Crystal & Space group & Case & expt. & Theory & Result \\
\hline
KNaAl2Sb8 & Pmn21 & temperature: 300 & - & r2SCAN+rVV10 & κ_L,c(300 K) from DFT (r2SCAN) + phonon BTE 0.49 W/m·K \\
As4Sn3 & P-43m, cubic & temperature: 300 & - & r2SCAN+rVV10 & κ_L,c(300 K) from DFT (r2SCAN) + phonon BTE 9.51 W/m·K \\
Be2O4Si & I-42d, tetragonal & temperature: 300 & - & r2SCAN meta-GGA & κ_L,c(300 K) from DFT (r2SCAN) + phonon BTE 84.29 W/m·K \\
ordered Ga0.5Al0.5F3 & R-3, rhombohedral & temperature: 300 & - & r2SCAN meta-GGA & κ_L,c(300 K) from DFT (r2SCAN) + phonon BTE 15.36 W/m·K \\
MgWSiO6 & P312 & temperature: 300, grain: 20 & - & r2SCAN meta-GGA & κ_L,c(300 K) from DFT (r2SCAN) + phonon BTE 22.09 W/m·K \\
PdPt4S5 & Cccm & temperature: 300 & - & r2SCAN meta-GGA & κ_L,c(300 K) from DFT (r2SCAN) + phonon BTE 44.74 W/m·K \\
As2Cd & I4_122, tetragonal & temperature: 300 & - & r2SCAN+rVV10 & κ_L,c(300 K) from DFT (r2SCAN) + phonon BTE 5.26 W/m·K \\
Mo2O8Zr & C2/c, monoclinic & temperature: 300 & - & r2SCAN+rVV10 & κ_L,c(300 K) from DFT (r2SCAN) + phonon BTE 8.92 W/m·K \\
Pt4S5Zn & I-4m2, tetragonal & temperature: 300 & - & r2SCAN meta-GGA & κ_L,c(300 K) from DFT (r2SCAN) + phonon BTE 19.57 W/m·K \\
Fe2TiSi & Fm-3m & temperature: 300 & - & r2SCAN meta-GGA & κ_L,c(300 K) from DFT (r2SCAN) + phonon BTE 78.60 W/m·K \\
Mg5O8Sc2 & I4/mmm, tetragonal & temperature: 300 & - & r2SCAN meta-GGA & κ_L,c(300 K) from DFT (r2SCAN) + phonon BTE 10.07 W/m·K; increase in κ_L from natural abundance to isotopically pure at room temperature in r2SCAN 1.2 % \\
AuSbTe & C2/c, monoclinic & temperature: 300 & - & r2SCAN+rVV10 & κ_L,c(300 K) from DFT (r2SCAN) + phonon BTE 2.88 W/m·K \\
Bi2LaLi3O12Te2 & I4_1/acd, tetragonal & temperature: 300 & - & r2SCAN meta-GGA & κ_L,c(300 K) from DFT (r2SCAN) + phonon BTE 1.02 W/m·K \\
Zn2GeP2Se & I-4m2 & temperature: 300 & - & r2SCAN meta-GGA & κ_L,c(300 K) from DFT (r2SCAN) + phonon BTE 14.37 W/m·K \\
AlKMgP2 & P2/m, monoclinic & temperature: 300 & - & r2SCAN meta-GGA & κ_L,c(300 K) from DFT (r2SCAN) + phonon BTE 2.66 W/m·K \\
BP & P6_3mc, hexagonal & temperature: 300 & BP (zincblende, F-43m): thermal conductivity = 4.6 W/(cm K) & r2SCAN+rVV10 & κ_L,c(300 K) from DFT (r2SCAN) + phonon BTE 260.36 W/m·K \\